transition-state theory on rev-vdW-DF2//r²SCAN+rVV10 run on amorphous SiO2 film surface with an areal OH density of 4.1/nm², reaction Hacac → acac* + H* (by O-H scission, opening one of the surface's Si-O bonds; Hacac = acetylacetone (enol)), 1.45 nm² supercell, gas pressure 10 Pa (remark: this method missed its lab check on sticking probabilities; one patch of a glass that a learned potential made; the product can fall back, so it assumes a further step that takes 1 s; the slab has a lower form; with estimated vibrations) finished: log10 of the net rate per site in s⁻¹, ignoring competing reactions (150 °C) = -7.2, log10 of the net rate per site in s⁻¹, ignoring competing reactions (250 °C) = -8.6, log10 of the net rate per site in s⁻¹, ignoring competing reactions (350 °C) = -9.7, log10 of the net rate per site in s⁻¹, ignoring competing reactions (450 °C) = -10.4